First-principles data

formula & symmetry & case & theory & remark & result \\
\hline
MgSn$_{4}$GeO$_{6}$ & Pmm2 & - & DFT-r2SCAN & - & hole mass (harmonic mean over directions) 0.890 m_e \\
marcasite-type iron diselenide(0 1 0) slab & - & slab thickness = 8.7 Å & DFT-PBE & doubtful & work function 4.98 eV \\